{"formula": "aniline adsorbed on α-cristobalite SiO2(101) with 4.9 F per nm²", "case": "coverage 0.61 per nm², intact", "xc": "rev-vdW-DF2//r2SCAN+rVV10", "remark": "not checked against measurements", "electronic adsorption energy ΔE_ads, exothermic negative [eV]": -0.41}
{"formula": "clean monoclinic HfO2(001) substrate after AlCl3 adsorption", "case": "associative (non-dissociative) adsorption at 0.95 nm⁻²", "xc": "RPA@PBEsol//r2SCAN+rVV10", "remark": "not checked against measurements; counts from the monomer, though the vapour can be largely dimers; the surface is metastable, as it has a lower form; at best metastable, as a reacted form is lower in r2SCAN+rVV10", "electronic adsorption energy ΔE_ads, exothermic negative [eV]": -3.38}
{"formula": "HfI4 adsorbed on fluorinated α-Al2O3(0001), with 15.3 bridging F per nm²", "case": "coverage 0.73 per nm², intact", "xc": "rev-vdW-DF2//r2SCAN+rVV10", "remark": "not checked against measurements", "electronic adsorption energy ΔE_ads, exothermic negative [eV]": -0.41}
{"formula": "GaMe3 adsorbed on Si(100)-(2×1), with one OH and one H on each dimer, and every OH on the same side of the row", "case": "associative (non-dissociative) adsorption at 0.85 nm⁻²", "xc": "r2SCAN+rVV10", "remark": "not checked against measurements", "electronic adsorption energy ΔE_ads, exothermic negative [eV]": -0.90}